Computed values

TaCuZn₂ intermetallic, (110) film, thickness ≈ 8 Å; DFT-r2SCAN; density of states within about 0.2 eV of the Fermi energy: 0.396 states/eV per atom
In5AsSb4 (R-3m), (11-20) surface, 6.3 Å film; DFT-r2SCAN (remark: doubtful); density of states within about 0.2 eV of the Fermi energy: 0.377 states/eV per atom
yttrium niobium boride (YNb₂B₆) (No. 191), (10-10) face, 4.7-Å-thick slab; r2SCAN+SOC; density of states within about 0.2 eV of the Fermi energy: 0.500 states/eV per atom
BaZrIr intermetallic (No. 129), (100) face, 7.0-Å-thick slab; DFT-PBEsol; density of states within about 0.2 eV of the Fermi energy: 1.458 states/eV per atom